Simulation summary

| Compound | System | Theory | Remark | Isotropic part of the ¹³⁹La hyperfine tensor [MHz] | b(¹³⁹La) (A∥ = a_iso + 2b) [MHz] |
|---|---|---|---|---|---|
| hexagonal La2O3 | lanthanum-site aluminum next to oxygen-site fluorine, charge 0, spin 1/2, on the O site with 6 La at a mean 2.73 Å, about C1 symmetry, nucleus: La with 6 O at 2.34 to 2.94 Å and 1 F at 2.72 Å, with the most spin | r²SCAN on HSE06 geometries | the cell is far too small for this state; the isotropic part lacks core polarization | 61.8 | 8.99 |